{"compound": "Gd2Au2Sn", "space_group": "P4/mbm", "system": "(100) surface, 3.9 Å film", "method": "MS0", "remark": "doubtful: it includes the strain energy of another functional's geometry", "specific surface energy [J m⁻²]": 1.20}
{"compound": "cubic MoN", "space_group": "Pm-3m, No. 221", "system": "oxygen on the nitrogen site (ON), substitution level 1/12", "method": "PBEsol+D3(BJ)-ATM", "substitution energy E_sub [eV]": -2.37}
{"compound": "TiVO4", "system": "film with its surfaces parallel to the (110) planes, ~14 Å thick ({112} of the parent tetragonal lattice), outermost O replaced by Se", "method": "r2SCAN meta-GGA", "remark": "doubtful: the cell isn't fully relaxed", "highest spin magnetic moment among all atomic sites [μB]": 1.231}
{"compound": "YCuOSe", "space_group": "P4/nmm", "system": "(100) surface, 9.6 Å film", "measured": "bulk YCuOSe (tetragonal, P4/nmm): optical gap = 2.58 eV (powder, direct, diffuse reflection)", "method": "HSE06 hybrid DFT", "computed E_g [eV]": 1.67}
{"compound": "Pb4SnSe4Te", "space_group": "Cm", "system": "(010) surface, 8.7 Å film", "method": "r2SCAN meta-GGA", "ionization potential [eV]": 4.62}
{"compound": "Pd6NiAu2Sn6", "space_group": "P3m1", "system": "In substituting for Sn (site 4 of 6), 1 in 18", "method": "HSE06 hybrid DFT", "substitution energy E_sub [eV]": -0.17}
{"compound": "FrCrSe2", "space_group": "R-3m", "system": "(11-20) surface, 7.7 Å film", "method": "optB86b-vdW+U", "highest spin magnetic moment among all atomic sites [μB]": 3.541}
{"compound": "monoclinic Hf3TiS4Se4", "space_group": "Cm, No. 8", "system": "free-standing 2D crystal, 1-layer slab", "method": "rVV10", "electron affinity [eV]": 5.52}
{"compound": "La4PtZn3", "space_group": "P4/mmm", "system": "neutral La-on-Zn antisite (14-fold site), 32-atom cell", "method": "SG4", "density of states within about 0.4 eV of the Fermi energy [states/eV per atom]": 0.927}
{"compound": "UNi2", "space_group": "P63/mmc", "method": "DFT (PBEsol)", "spin polarization near the Fermi level [%]": 24.40, "highest spin magnetic moment among all atomic sites [μB]": 1.055}
{"compound": "Ru2PtNiAl4", "space_group": "P4mm", "system": "(110) surface, 10.6 Å film", "method": "r2SCAN meta-GGA", "specific surface energy [J m⁻²]": 1.95}
{"compound": "trigonal Ru2Rh", "space_group": "P3m1, No. 156", "system": "palladium on the rhodium site (PdRh) (site 4 of 4), 25% Pd-doped", "method": "r2SCAN meta-GGA", "density of states within about 0.4 eV of the Fermi energy [states/eV per atom]": 0.987}